First-principles data

- silicon-I, boron on a lattice site next to sulfur on a lattice site, charge 0, spin 1/2, about C3v symmetry, nucleus: S with 3 Si at 2.32 to 2.33 Å, part of the defect, 3.06 Å from the atom with the most spin: DD-PBE0 on HSE06 geometries (remark: probably depends on the cell's size) ³³S nuclear quadrupole coupling constant 19.9 MHz, net unpaired spin inside the atomic Voronoi polyhedron 0.027 electrons
- IGZO [P2/m], sulfur at the oxygen position, Ga and Zn ordered in rows, charge +1, spin 1/2, on the O site with 2 Ga and 2 Zn at a mean 2.03 Å, about Cs symmetry, nucleus: S with 2 Ga at 2.25 Å and 2 Zn at 2.27 to 2.46 Å, part of the defect and with the most spin: HSE06 hybrid DFT (remark: this charge is never the stable one) ³³S nuclear quadrupole coupling constant -27.2 MHz, η 0.28, net unpaired spin inside the atomic Voronoi polyhedron 0.567 electrons, s-orbital spin population in the atom's PAW sphere 0.015 electrons, net p-electron spin within the atom's projector augmented-wave sphere 0.389 electrons, d-projected spin magnetization within the atom's PAW sphere -0.001 electrons